DFT results

| Formula | Space group | System | Theory | Remark | Result |
|---|---|---|---|---|---|
| amorphous InGaZnO4 bearing 6.9 OH groups per square nanometer | - | C atom (bonded to H, 2 C and Hf; one of 5 alike) of intact adsorbed HfCp(NMe2)3, adsorbed at a surface density of 0.86 × 10¹⁴ per cm² | PBEsol ΔSCF on r2SCAN+rVV10 geometries | not checked against measurements; one small patch, and a learned potential made the glass; the surface is metastable, as it has a lower form | BE(C 1s) − BE(C 1s of C bonded to H, 2 C and Hf in gaseous HfCp(NMe2)3) -0.50 eV |
| amorphous HfO2 with 6.7 OH per nm² | - | reaction O-H* + Hf(OtBu)4 → O-Hf(OtBu)3* + tBuOH (Hf(OtBu)4 = tetrakis(tert-butoxo)hafnium) at a full inhibitor layer of butanethiol (bound by BuSH + OH* → C4H9S* + H2O; 3.3 per nm²), less one molecule per cell,, 1.19 nm² cell | HSE06-D3(BJ)//r2SCAN+rVV10 | not checked against measurements; an unconfirmed saddle; one patch of a glass that a learned potential made | transition-state energy referenced to the reactants at infinite separation -0.65 eV; transition-state energy difference between the inhibited and uninhibited surfaces (inhibited − uninhibited, each at its best site) 1.48 eV |
| gas-phase formation of Y(SiH3)Cl2 and SiH3Cl from YCl3 and Si2H6 by silylation | - | - | ωB97M-V//ωB97X-D3(BJ) | - | Eckart-barrier tunneling enhancement factor at the highest saddle point at 100 °C 1; Eckart-barrier tunneling enhancement factor at the highest saddle point at 200 °C 1; Eckart-barrier tunneling enhancement factor at the highest saddle point at 300 °C 1; Eckart-barrier tunneling enhancement factor at the highest saddle point at 400 °C 1 |
| gaseous PtOBr2 | - | name: dibromooxoplatinum | CCSD(T)//ωB97X-D3(BJ) | not checked against measurements | anion vertical electron detachment energy (VEDE) 4.01 eV |
| MoOF4* on Mo(321) | - | - | rev-vdW-DF2 | some starts fell apart, so it may be short-lived | nearest-neighbour distance from adsorbate Mo to surface Mo 2.73 Å; d(F_ads–Mo_surf), shortest 1.98 Å; d(O_ads–Mo_surf), shortest 2.03 Å; max. Mo-F bond length (adsorbate) 2.25 Å; r(Mo–O) within the adsorbate 2.13 Å |
| interstitial molecular O2 in amorphous In-Ga-Zn-O with In:Ga:Zn of 2:3:1 | - | adjacent to a void, where the charge 0 state is a triplet O2 molecule with no metal bound to either O | hybrid DFT (HSE06) | a learned potential made the glass; not checked against measurements, and a related check on crystals missed; one site in one model; includes a lasting rearrangement of the glass | Ec − ε(0/-) 0.64 eV; Ec − ε(-/2-) 0.67 eV |
| reaction Ta(N(CH3)2)5* → Ta(CH3NCH2)(N(CH3)2)4* + H* on Si-terminated TaSi2(10-12) | - | - | RPBE//rev-vdW-DF2 | this method puts whole depositions too far uphill | reaction energy for separately adsorbed reactants and products 0.56 eV |
| aqueous conversion of [VO(OH)3(H2O)]⁻ (distorted trigonal bipyramidal, doublet) to [VO(OH)3]⁻ (tetrahedral, doublet) | - | balancing H2O in the liquid state | PBE0-D3(BJ)/SMD//B3LYP-D4 with no outer waters | not checked against measurements | standard Gibbs energy change (ΔG°, 25 °C) 3.6 kJ/mol |
| Al2Cu | I4/mcm | silver diffusing by the vacancy mechanism, occupying the Al lattice site, associated with a missing Al atom | PBEsol on r2SCAN geometries | not checked against measurements; activation energies built on it missed their lab check | migration barrier within the (110) plane 0.80 eV; upper bound on the barrier to 3D long-range migration, Em 1.21 eV; energy of the highest solute–vacancy exchange transition state above the lowest-energy solute–vacancy pair 0.87 eV |
| Si–N bond cleavage by aqueous OH⁻ in the silicon nitride cluster model Si(OH)3-NH2 | - | no further explicit waters, etchant at 1 mol/L, associative path | r2SCAN-D4/SMD//B3LYP-D4 | this method missed its lab check; the change with temperature is unreliable; with so few waters the separated reactants lie too high, so the etchant seems too reactive; ωB97M-V's Si-N barriers are far below those from measured etch rates | common logarithm of the transition-state theory (TST) rate per bond per second in 1 molar etchant at 80 °C 0.3 |
| rutile TiO2 | P42/mnm | vacancy of O next to a vacancy of Ti, charge -1, spin 1/2, about C1 symmetry, nucleus: Ti with 6 O at 1.75 to 2.14 Å, 1.98 Å from the atom with the most spin | r2SCAN on HSE06 geometries | this charge is never the stable one | nuclear quadrupole coupling constant CQ of ⁴⁷Ti 24.2 MHz; atomic spin population (Voronoi partitioning) -0.029 electrons |
| gas-phase reaction BiMe2(OSiMe3) → BiMe2 + OSiMe3 | - | - | r2SCAN-D4//PBE0-D3(BJ) | not checked against measurements | BDE_298 306.4 kJ/mol |
| an isolated pair of neutral Cr and W atoms | - | lowest electronic state found, head-on collision, by centre-of-mass energy | scalar-relativistic PBE0 | not checked against measurements; lacks spin-orbit coupling, which matters here | closest-approach distance at 1 eV 1.651 Å; closest-approach distance at 3 eV 1.557 Å; closest-approach distance at 10 eV 1.408 Å; closest-approach distance at 30 eV 1.244 Å; closest-approach distance at 100 eV 1.035 Å |
| Ru(0001), with a quarter layer of O in hcp hollows (2×2) | - | intact adsorbed SiMe3Cl, coverage 0.99 per nm² | r2SCAN on r2SCAN+rVV10 geometries | at best metastable, as a reacted form is lower | work function of the adsorbate-covered surface 4.04 eV |
| gas-phase reaction V(NtBu)F3 → V(NtBu)F2 + F | - | - | a collision-limit estimate on r2SCAN-D4//PBE0-D3(BJ) | not checked against measurements | common logarithm of an upper bound on the high-pressure-limit rate constant in s⁻¹ at 200 °C -39.7; common logarithm of an upper bound on the high-pressure-limit rate constant in s⁻¹ at 300 °C -29.6; common logarithm of an upper bound on the high-pressure-limit rate constant in s⁻¹ at 400 °C -22.5 |
| interstitial oxygen in amorphous indium gallium zinc oxide (In:Ga:Zn = 2:1:2) | - | - | HSE06 (relaxed in HSE06) | a learned potential made the glass; not checked against measurements, and a related check on crystals missed | site-to-site standard deviation of the 0/-2 thermodynamic transition level 0.23 eV; site-to-site standard deviation of the 0/-1 thermodynamic transition level 0.29 eV; site-to-site standard deviation of the -1/-2 thermodynamic transition level 0.24 eV; SD over sites of the (0/-2) CTL above the VBM 0.25 eV; SD over sites of the (0/-1) CTL above the VBM 0.30 eV; SD over sites of the (-1/-2) CTL above the VBM 0.27 eV |
| amorphous-phase HfSiO4 | - | reaction Hf-O + H2 → Hf-H + H-O of one molecule with one Hf-O bond, single reaction site chosen for low ETS and low E_product, 1.94 Å bond, first shell of attacked Hf: 7 O, of leaving O: 2 Hf, θ(Hf–O–Hf) = 122° | r2SCAN on r2SCAN+rVV10 geometries | the same calculation in r2SCAN+rVV10 missed its lab check on reaction energies; a learned potential made the glass; other bonds change too; the search is unsure in glasses with a metal; the attacked bond doesn't fully break | reaction energy relative to the gas-phase molecule and the pristine glass (negative = exothermic) 0.28 eV |
| isolated system of one neutral platinum atom and one neutral lead atom | - | lowest-lying state found, classical elastic scattering, repulsive part of the interaction, vs. relative kinetic energy | scalar-relativistic CCSD(T) | not checked against measurements | momentum-transport cross section for collisions at 100 eV 6.13 Å²; momentum-transport cross section for collisions at 300 eV 4.11 Å² |
| ionization of [W(OH)4(H2O)2] in water to its conjugate base [W(OH)5(H2O)]⁻ and H⁺ | - | - | ωB97M-V/C-PCM//B3LYP-D4 with no outer waters and a literature proton hydration energy | the same calculation in ωB97M-V/SMD missed its lab check | −log Ka at 25 °C 8.7 |
| Si2W | - | [1-10] step on the (110) surface, C11b structure, unreconstructed, one layer high, from the vicinal (1 1 -1) surface with terraces 7.8 Å wide, third lowest-energy edge termination in PBEsol at midway chemical potentials, whose least coordinated atom is W with 5 neighbours, with 1 fewer Si atom per period than the crystal and its terraces would have, for the W atom with 8 neighbours within 3.13 Å | DFT-PBEsol | - | displacement Δz from the ideal bulk site along the outward normal of the vicinal surface -0.13 Å; average relative bond-length change Δd/d_bulk -1.3 %; occupied d-band center relative to the Fermi level -2.39 eV |
| the reaction ScCp2Cl* + Al(CH3)2* → ScCp2* + Al(CH3)2Cl* on Al/Sc-terminated Al3Sc(111) | - | - | r2SCAN+rVV10//rev-vdW-DF2 | the same calculation in rev-vdW-DF2 missed its lab check; the saddle is only one stage's, and another may be higher; DFT didn't follow the whole path | E_act vs. separately adsorbed reactants 0.52 eV |
| isolated system of one neutral argon atom and one neutral scandium atom | - | lowest electronic state found, relative to the separated-atom limit | scalar-relativistic LDA | not checked against measurements | pair interaction energy at an interatomic distance of 1.8 Å 3.861 eV; pair interaction energy at an interatomic distance of 2 Å 1.570 eV; pair interaction energy at an interatomic distance of 2.2 Å 0.603 eV; pair interaction energy at an interatomic distance of 2.4 Å 0.228 eV; pair interaction energy at an interatomic distance of 2.6 Å 0.090 eV; pair interaction energy at an interatomic distance of 2.8 Å 0.033 eV |
| individual ruthenium adatom on a two-monolayer pseudomorphic cobalt film on Cu(100) | - | - | transition-state theory on PBEsol | not checked against measurements; the added element's arrangement is assumed | k_hop per path along the easiest direction (T = 25 °C) 0.00061 s⁻¹; k_hop per path along the easiest direction (T = 100 °C) 0.88 s⁻¹; k_hop per path along the easiest direction (T = 250 °C) 3500 s⁻¹; k_hop per path along the easiest direction (T = 400 °C) 340000 s⁻¹ |
| amorphous multicomponent oxide with In, Ga and Zn cations in a mole ratio of 5:1:6 | - | O atom (neighbours Zn at 2.00 Å (which has 3 O), In at 2.09 Å (5 O), Zn at 2.17 Å (5 O), Zn at 2.19 Å (4 O); 2.9 Å from the defect) at an O vacancy (charge 0; the missing O was bonded to 2 In and 2 Zn; nearest metals In at 1.6 Å, Zn at 1.8 Å, Zn at 2.1 Å, In at 2.3 Å and Ga at 3.7 Å) | LAK on r2SCAN geometries | such values missed their lab check; a learned potential made the glass | NQCC C_Q for ¹⁷O 4.78 MHz; η (EFG) 0.46 |
| gaseous Cr(acac) | - | name: (acetylacetonato)chromium | ωB97M-V//ωB97X-D3(BJ) | - | ground-state 2S + 1 value 6 |
| the reaction CHNH* → CNH* + H* on Si-terminated MnP-type RhSi(011) (axes b < a < c) | - | - | r2SCAN+rVV10//rev-vdW-DF2 | the same calculation in rev-vdW-DF2 missed its lab check | energy barrier for the surface reaction from the adsorbed initial state 1.36 eV |
| amorphous In-Ga-Zn oxide (In:Ga:Zn = 3:2:1) | - | O atom (bonded to 3 In and 1 Ga at 1.90 to 2.38 Å), defect-free, quenched sample 2 | r2SCAN with semicore states | such values missed their lab check; a learned potential made the glass | NQCC C_Q for ¹⁷O -3.23 MHz |
| stack of monoclinic HfO2(010) between W(110) electrodes | - | interface ID: 2 | hybrid DFT (HSE06) | one small model of the interface; this method failed its lab check on electron barriers | hole barrier height from the Fermi level to the oxide VBM 3.84 eV |
| gas-phase dissociative electron attachment e⁻ + AlMe2(SH) → AlMe(SH) + CH3⁻ | - | - | PBE0-D3(BJ)//ωB97X-D3(BJ) | not checked against measurements | thermodynamic threshold (T = 0 K) 3.43 eV |
| amorphous InGaO_x (In/Ga = 1/2) | - | metal atom (of those within 4 Å) whose 1s level changes most at interstitial H (charge +1) | HSE06 ΔSCF on r2SCAN geometries | not checked against measurements; a learned potential made the glass; without the cell's charged background, about 0.2 eV higher per unit of positive charge; some sites include a lasting rearrangement of the glass | average Ga 2p binding energy shift for 7 sites occupied by Ga, with respect to the Ga average in the defect-free film 0.17 eV; lowest Ga 2p binding energy shift among 7 Ga sites with respect to the Ga average in the defect-free film -0.17 eV; Ga 2p core-level binding energy shift relative to the Ga average in the defect-free film (maximum over 7 sites where the atom is Ga) 0.44 eV |
| Ge in place of one Co atom in the top plane of the ferromagnetic Co(0001) surface | - | - | rev-vdW-DF2 | this method missed its lab check on pure metals | substitution energy of Ge for Co relative to solid Ge and ferromagnetic bulk Co -1.33 eV; energy of the impurity at this site relative to the same kind of site 4.0 Å deep (negative means more stable here) -1.08 eV |
| aqueous SiH2(NH2)-NHSiH3 + H3O⁺ reaction (acid hydrolysis of the Si–N bond, cluster model of hydrogen-rich nitride or polysilazane) | - | 3 extra explicit H2O, [etchant] = 1 M, associative pathway | ωB97M-V/SMD//B3LYP-D4 | this method missed its lab check | electronic energy of the pre-reaction complex with respect to the separated reactants -74.7 kJ/mol; electronic energy change from the separated reactants to the first intermediate (adduct) -94.6 kJ/mol; second-step (H transfer) transition-state electronic energy relative to the reactants at infinite separation -81.5 kJ/mol; ΔEel(separated reactants → adduct IM2) -82.2 kJ/mol; electronic energy of TS3 (H transfer) relative to the separated reactants -68.2 kJ/mol; third-intermediate (adduct) electronic energy relative to the reactants at infinite separation -128.7 kJ/mol |